First-principles data

interstitial O atom at the asymmetric 53° (12 -10 -2 3)/(-4 -6 10 13) GB in hcp Ru, site no. 1 of 161 in order of increasing energy from a machine-learning potential, 0.77 solutes per nm² by PBEsol (remark: not checked against measurements) => segregation energy vs. lowest-energy bulk site in Ru (E_seg < 0: bound) -2.66 eV